Computed values

## RhRbAs$_{2}$O$_{7}$ (P-1)
r2SCAN shifted to the HSE06 gap results
refractive index n for 589 nm light polarised at 35° to the c axis: 1.92
principal refractive index at 589 nm (39° from a): 1.95
index of refraction at 33° to the b-axis for a wavelength of 589 nm: 1.98

## InPdAgO$_{4}$ (Imma)
r2SCAN shifted to the HSE06 gap results
real part of the refractive index for E ∥ a at 589 nm: 3.43
refractive index at 589 nm for light polarized along b: 3.88
refractive index at 589 nm for light polarized along c: 3.52

## Ti$_{2}$K$_{6}$OS$_{6}$ (P2$_{1}$/c)
r2SCAN+rVV10 shifted to the HSE06 gap results
refractive index at 589 nm for light polarized along b: 1.99
principal refractive index at 589 nm (14° from a): 2.00
refractive index n for 589 nm light polarised at 29° to the c axis: 2.07

## ScY$_{3}$Na$_{4}$S$_{8}$ (R-3m)
r2SCAN shifted to the HSE06 gap results
n(E ⊥ c) at 589 nm: 2.39
refractive index at 589 nm for light polarized along c: 2.24

## BiAgGe$_{2}$Se$_{6}$ (C2/c)
r2SCAN+rVV10 shifted to the HSE06 gap results
refractive index at 589 nm for light polarized along b: 3.70
principal refractive index at 589 nm (51° from a): 3.81
refractive index n for 589 nm light polarised at 35° to the c axis: 4.11

## MnCaCsBr$_{5}$ (C2/c)
r2SCAN+U+rVV10 shifted to the HSE06 gap results
principal refractive index at 589 nm (4° from a): 1.74
refractive index at 589 nm for light polarized along b: 1.75
refractive index (589 nm, nearly ⊥ ab plane): 1.76

## AlMgNaH$_{6}$ (P4$_{2}$nm)
r2SCAN shifted to the HSE06 gap results
n(E ⊥ c) at 589 nm: 1.88
refractive index at 589 nm for light polarized along c: 1.89

## BiAgSrF$_{6}$ (P4$_{2}$nm)
r2SCAN shifted to the HSE06 gap results
n(E ⊥ c) at 589 nm: 1.58
refractive index at 589 nm for light polarized along c: 1.62